DFT results

Ca3LaAs3 (P213, #198) | r²SCAN+rVV10 and r²SCAN (remark: signs depend on the cell's orientation) | piezoelectric matrix element e14 (stress-charge form) 0.25 C m⁻²
Ba3SrSi8O8N8 (P1, #1) | r2SCAN meta-GGA (remark: signs depend on the cell's orientation) | piezoelectric matrix element e11 (stress-charge form) -0.32 C m⁻² | piezoelectric matrix element e12 (stress-charge form) -0.23 C m⁻² | piezoelectric matrix element e13 (stress-charge form) 0.02 C m⁻² | piezoelectric matrix element e14 (stress-charge form) 0.04 C m⁻² | piezoelectric matrix element e15 (stress-charge form) -0.36 C m⁻² | piezoelectric matrix element e16 (stress-charge form) 0.10 C m⁻²
Ta3W(PO4)6 (R3, #146) | r²SCAN+U and HSE06 (remark: signs depend on the cell's orientation) | piezoelectric matrix element e11 (stress-charge form) 0.00 C m⁻² | piezoelectric matrix element e14 (stress-charge form) 0.06 C m⁻² | piezoelectric matrix element e15 (stress-charge form) -0.06 C m⁻² | piezoelectric matrix element e22 (stress-charge form) -0.08 C m⁻² | piezoelectric matrix element e31 (stress-charge form) -0.11 C m⁻² | piezoelectric matrix element e33 (stress-charge form) -0.01 C m⁻²
Ba2(NO3)(OH)3 (P-62m, #189) | r2SCAN meta-GGA (remark: signs depend on the cell's orientation) | piezoelectric matrix element e11 (stress-charge form) -0.20 C m⁻²
MgMoTeO6 (P21212, #18) | r²SCAN+rVV10 and r²SCAN (remark: signs depend on the cell's orientation) | piezoelectric matrix element e14 (stress-charge form) 0.02 C m⁻² | piezoelectric matrix element e25 (stress-charge form) -0.12 C m⁻² | piezoelectric matrix element e36 (stress-charge form) -0.04 C m⁻²
Ag2GeTe2S (Cmc21, #36) | r²SCAN+rVV10 and r²SCAN (remark: signs depend on the cell's orientation) | piezoelectric matrix element e15 (stress-charge form) -0.14 C m⁻² | piezoelectric matrix element e24 (stress-charge form) 0.05 C m⁻² | piezoelectric matrix element e31 (stress-charge form) -0.06 C m⁻² | piezoelectric matrix element e32 (stress-charge form) -0.25 C m⁻² | piezoelectric matrix element e33 (stress-charge form) -0.38 C m⁻²
YCuSeS (P3m1, #156) | r2SCAN meta-GGA (remark: signs depend on the cell's orientation) | piezoelectric matrix element e15 (stress-charge form) -0.21 C m⁻² | piezoelectric matrix element e22 (stress-charge form) 0.22 C m⁻² | piezoelectric matrix element e31 (stress-charge form) -0.09 C m⁻² | piezoelectric matrix element e33 (stress-charge form) -0.02 C m⁻²
IrTa(PO4)3 (P1) | r²SCAN and HSE06 (remark: signs depend on the cell's orientation) | piezoelectric matrix element e21 (stress-charge form) 0.21 C m⁻² | piezoelectric matrix element e22 (stress-charge form) -0.21 C m⁻² | piezoelectric matrix element e23 (stress-charge form) -0.03 C m⁻² | piezoelectric matrix element e24 (stress-charge form) -0.24 C m⁻² | piezoelectric matrix element e25 (stress-charge form) 0.01 C m⁻² | piezoelectric matrix element e26 (stress-charge form) -0.02 C m⁻²
BaSr11Al4O16F4 (P422) | r2SCAN meta-GGA (remark: signs depend on the cell's orientation) | piezoelectric matrix element e14 (stress-charge form) 0.04 C m⁻²
NiCr3(PO4)4 (Pm, #6) | r²SCAN+U and HSE06 (remark: signs depend on the cell's orientation) | piezoelectric matrix element e11 (stress-charge form) 0.02 C m⁻² | piezoelectric matrix element e12 (stress-charge form) 0.05 C m⁻² | piezoelectric matrix element e13 (stress-charge form) 0.01 C m⁻² | piezoelectric matrix element e15 (stress-charge form) 0.05 C m⁻² | piezoelectric matrix element e24 (stress-charge form) -0.17 C m⁻² | piezoelectric matrix element e26 (stress-charge form) 0.20 C m⁻²
CdIn4P4S (R3m) | r²SCAN+rVV10 and r²SCAN (remark: signs depend on the cell's orientation) | piezoelectric matrix element e15 (stress-charge form) -0.07 C m⁻² | piezoelectric matrix element e22 (stress-charge form) -0.08 C m⁻² | piezoelectric matrix element e31 (stress-charge form) -0.05 C m⁻² | piezoelectric matrix element e33 (stress-charge form) 0.16 C m⁻²
BaHgGeSe4 (Ama2, #40) | r²SCAN+rVV10 and r²SCAN (remark: signs depend on the cell's orientation) | piezoelectric matrix element e15 (stress-charge form) -0.16 C m⁻² | piezoelectric matrix element e24 (stress-charge form) -0.13 C m⁻² | piezoelectric matrix element e31 (stress-charge form) -0.10 C m⁻² | piezoelectric matrix element e32 (stress-charge form) -0.18 C m⁻² | piezoelectric matrix element e33 (stress-charge form) -0.16 C m⁻²